Simulation summary

[LAK on r2SCAN geometries] a-InGaZnO4 at a low density of 4.75 g/cm³, O atom (bonded to 2 Ga and 1 Zn; 2.78 Å from the defect) at an O vacancy holding two H (charge +2; as one H on metal and a hydroxyl; the missing O was bonded to 2 In and 1 Ga; nearest metals Ga at 1.7 Å, In at 2.0 Å, In at 2.4 Å, Ga at 3.3 Å and Zn at 3.8 Å) (remark: such values missed their lab check; a learned potential made the glass): oxygen-17 quadrupolar coupling C_Q = 5.06 MHz
[r2SCAN] amorphous Ga2O3, O atom (bonded to 3 Ga at 1.83 to 2.01 Å), pristine structure from quench run 2 (remark: such values missed their lab check; a learned potential made the glass): oxygen-17 quadrupolar coupling C_Q = 5.41 MHz, η_Q = 0.87
[HSE06 on r2SCAN geometries] amorphous phase of In-Ga-Zn-O with 1:1:2 cation stoichiometry, O atom (neighbours Zn at 1.88 Å (which has 3 O), Zn at 1.93 Å (5 O), Zn at 1.94 Å (4 O); 3.32 Å from the defect) at an O vacancy (charge 0; the missing O was bonded to 2 In and 2 Zn; nearest metals Zn at 1.7 Å, In at 2.0 Å, In at 2.1 Å, Zn at 2.4 Å and In at 3.2 Å) (remark: such values missed their lab check; a learned potential made the glass): oxygen-17 quadrupolar coupling C_Q = 3.97 MHz, η_Q = 0.39
[HSE06 on r2SCAN geometries] non-crystalline Ga-Zn oxide of metal composition Ga:Zn = 1:5, O atom (bonded to 1 Ga and 2 Zn at 1.83 to 1.92 Å), pristine structure from quench run 2 (remark: such values missed their lab check; a learned potential made the glass): oxygen-17 quadrupolar coupling C_Q = 4.93 MHz
[HSE06 on r2SCAN geometries] non-crystalline In-Zn oxide of metal composition In:Zn = 1:1, O atom (bonded to 4 In; 3.70 Å from the defect) at interstitial H (charge +1; as a hydroxyl; nearest metals Zn at 2.4 Å, Zn at 2.6 Å, In at 2.6 Å, In at 2.8 Å and In at 3.0 Å) (remark: such values missed their lab check; a learned potential made the glass): oxygen-17 quadrupolar coupling C_Q = 2.03 MHz
[r2SCAN] amorphous In-Ga-Zn oxide (In:Ga:Zn = 4:1:1), O atom (bonded to 3 In and 1 Ga; 3.10 Å from the defect) at an O vacancy holding two H (charge 0; as two H on metals; the missing O was bonded to 2 In, 1 Ga and 1 Zn; nearest metals Ga at 2.0 Å, In at 2.4 Å, Zn at 2.4 Å, In at 2.5 Å and In at 3.2 Å) (remark: such values missed their lab check; a learned potential made the glass): oxygen-17 quadrupolar coupling C_Q = 3.38 MHz, η_Q = 0.52
[HSE06 on r2SCAN geometries] non-crystalline In-Zn oxide of metal composition In:Zn = 2:1, O atom (bonded to 1 In and 3 Zn; 2.93 Å from the defect) at an O vacancy holding two H (charge 0; as two H on metals; the missing O was bonded to 2 In and 2 Zn; nearest metals In at 2.1 Å, Zn at 2.2 Å, Zn at 2.3 Å, In at 2.3 Å and Zn at 3.3 Å) (remark: such values missed their lab check; a learned potential made the glass): oxygen-17 quadrupolar coupling C_Q = -1.65 MHz
[LAK on r2SCAN geometries] amorphous phase of In-Ga-Zn-O with 5:1:6 cation stoichiometry, O atom (bonded to 4 In; 2.67 Å from the defect) at an O vacancy holding two H (charge +2; as one H on metal and a hydroxyl; the missing O was bonded to 3 In; nearest metals In at 2.0 Å, In at 2.3 Å, In at 2.6 Å, In at 2.9 Å and In at 3.3 Å) (remark: such values missed their lab check; a learned potential made the glass): oxygen-17 quadrupolar coupling C_Q = 2.36 MHz
[r2SCAN] non-crystalline In-Ga oxide of metal composition In:Ga = 1:1, O atom (bonded to 3 In and 1 Ga; 3.75 Å from the defect) at interstitial H (charge -1; as a hydroxyl; nearest metals Ga at 2.4 Å, In at 2.6 Å, Ga at 2.9 Å, Ga at 3.0 Å and Ga at 3.1 Å) (remark: such values missed their lab check; a learned potential made the glass; metals trap two of the electrons, and in HSE06 such forms are almost never as stable as charge +1; includes a lasting rearrangement of the glass): oxygen-17 quadrupolar coupling C_Q = -2.20 MHz, η_Q = 0.38
[LAK on r2SCAN geometries] amorphous phase of In-Ga-Zn-O with 1:3:2 cation stoichiometry, O atom (bonded to 2 Ga and 1 Zn; 3.08 Å from the defect) at an O vacancy holding two H (charge +2; as one H on metal and a hydroxyl; the missing O was bonded to 2 In and 1 Ga; nearest metals Ga at 1.9 Å, In at 2.1 Å, In at 2.2 Å, Ga at 3.2 Å and Ga at 3.2 Å) (remark: such values missed their lab check; a learned potential made the glass): oxygen-17 quadrupolar coupling C_Q = 5.44 MHz
[r2SCAN with semicore states] amorphous In-Zn oxide (In:Zn = 1:2), O atom (bonded to 1 In and 3 Zn at 1.93 to 2.22 Å), defect-free, quenched sample 1 (remark: such values missed their lab check; a learned potential made the glass): oxygen-17 quadrupolar coupling C_Q = 1.99 MHz
[HSE06 on r2SCAN geometries] amorphous phase of In-Ga-Zn-O with 5:1:3 cation stoichiometry, O atom (bonded to 4 In; 3.23 Å from the defect) at interstitial H (charge +1; as a hydroxyl; nearest metals In at 2.5 Å, In at 2.7 Å, Zn at 2.8 Å, In at 2.9 Å and In at 3.0 Å) (remark: such values missed their lab check; a learned potential made the glass): oxygen-17 quadrupolar coupling C_Q = -1.08 MHz